Computed values

| formula | symmetry | case | theory | remark | result |
|---|---|---|---|---|---|
| ordered Si0.5Ge0.5 | Iba2 | - | TPSS | doubtful: it includes the strain energy of another functional's geometry | heat of formation 0.16 eV/atom |
| Sn3SeTe2 | P-3m1 | - | r2SCAN meta-GGA | - | calculated band gap Eg 0.00 eV |
| CoGa2Se4 | I-42m | (001) in-plane biaxial strain of +0.75% | r2SCAN+rVV10 | - | maximum spin magnetic moment on a single atom 2.376 Bohr magnetons; E(ε) − E(0) 0.670 meV atom⁻¹; mean in-plane normal stress in the tension-positive convention 0.609 GPa |
| NbPt3 | P4/mmm | - | r2SCAN meta-GGA | - | single-crystal elastic constant C13 191.1 GPa; single-crystal elastic constant C33 382.0 GPa; single-crystal elastic constant C44 97.46 GPa; Poisson's ratio (Voigt–Reuss–Hill average) 0.338; polycrystalline P-wave velocity 4.554 km s⁻¹; speed of sound (shear waves, polycrystal) 2.250 km s⁻¹ |
| GeSiC2 | P-6m2 | +0.5% uniaxial strain along [11-20] | GFN1-xTB (tight binding) | - | volume 18.3 Å³/atom |
| YSc2GaN4 | Cmmm | (001) in-plane biaxial strain of -1.6% | HSE06 hybrid DFT | - | calculated minimum direct band gap 1.434 eV |
| BiPS2I2 | Pm | - | r2SCAN+D3(BJ) | - | CBM effective mass 0.36 m0 |
| Mg2Pb3S3Se2 | R-3m | - | r2SCAN meta-GGA | - | lattice constant a 4.054 Å; lattice constant c 50.85 Å; mass per unit volume 6.363 g/cm³; average nearest-neighbor distance 2.823 Å |